At the B2GP-PLYP-D3(BJ)//ωB97X-D3(BJ) level, the gas-phase dissociative electron attachment e⁻ + AlF3(SMe2) → AlF2(SMe2) + F⁻ (remark: not checked against measurements) shows a thermodynamic threshold energy at 0 K of 3.65 eV.
At the CCSD(T)//ωB97X-D3(BJ) level, the fragmentation of gaseous AsH(CF$_{3}$) into AsH and CF$_{3}$⁻ upon electron capture (remark: not checked against measurements) shows a thermodynamic threshold energy at 0 K of 0.69 eV.
According to r2SCAN-D4//ωB97X-D3(BJ), the gas-phase dissociative ionization e⁻ + Sn(acac)2 → Sn(acac)⁺ + acac + 2 e⁻ (acac: acetylacetonato) (remark: not checked against measurements) has a thermodynamic threshold energy at 0 K of 9.22 eV.
According to r2SCAN-D4//ωB97X-D3(BJ), the gas-phase dissociative ionization e⁻ + VO(OMe)2 → VO(OMe)⁺ + OCH3 + 2 e⁻ (remark: not checked against measurements) has a thermodynamic threshold energy at 0 K of 11.91 eV.
At the ωB97M-V//ωB97X-D3(BJ) level, the gas-phase ion-pair formation e⁻ + V(SH) → V⁺ + SH⁻ + e⁻ (remark: not checked against measurements) shows a thermodynamic threshold energy at 0 K of 7.49 eV.
According to ωB97M-V//ωB97X-D3(BJ), the gas-phase ion-pair dissociation e⁻ + TiHCl → TiH⁺ + Cl⁻ + e⁻ (remark: not checked against measurements) has a thermodynamic threshold energy at 0 K of 7.82 eV.
At the CCSD(T)//ωB97X-D3(BJ) level, the gas-phase ion-pair formation e⁻ + SiH2Me → SiHMe⁺ + H⁻ + e⁻ (remark: not checked against measurements) shows a thermodynamic threshold energy at 0 K of 10.53 eV.
According to r2SCAN-D4//ωB97X-D3(BJ), the gas-phase electron-impact dissociative ionization LaCl$_{3}$(OH$_{2}$) + e⁻ → Cl⁺ + LaCl$_{2}$(OH$_{2}$) + 2e⁻ (remark: not checked against measurements) has a thermodynamic threshold energy at 0 K of 18.48 eV.
According to B2GP-PLYP-D3(BJ)//ωB97X-D3(BJ), the gas-phase dissociative electron attachment e⁻ + AlCl(OiPr) → AlCl + OiPr⁻ (remark: not checked against measurements) has a thermodynamic threshold energy at 0 K of 1.18 eV.
According to r2SCAN-D4//ωB97X-D3(BJ), gas-phase negative ion formation via e⁻ + ZrCl$_{3}$(OSiH$_{3}$) → ZrCl$_{2}$(OSiH$_{3}$)⁻ + Cl (remark: not checked against measurements) has a thermodynamic threshold energy at 0 K of 4.04 eV.
At the ωB97M-V//ωB97X-D3(BJ) level, the gas-phase dissociative electron attachment e⁻ + GaCl2(dmae) → GaCl2⁻ + dmae (dmae: 2-dimethylaminoethoxo) (remark: not checked against measurements) shows a thermodynamic threshold energy at 0 K of 1.66 eV.
According to ωB97M-V//ωB97X-D3(BJ), the dissociative attachment process e + WBr$_{2}$ → Br⁻ + WBr in the gas phase (remark: not checked against measurements) has a thermodynamic threshold energy at 0 K of 0.62 eV.